Simulation summary

compound & space group & case & measured & theory & computed widest gap near the Fermi level [eV] & computed gap between filled and empty levels [eV] & net spin moment of the cell [μB] & largest spin moment on one atom [μB] \\
\hline
LiNbO3-type ZnTiO3 & R3c & Cd substituting for Ti, 1 in 8 & undoped ZnTiO3 (R-3): band gap = 3.1 eV & DD-r²SCANH & 3.098 & 1.651 & 2 & 0.493 \\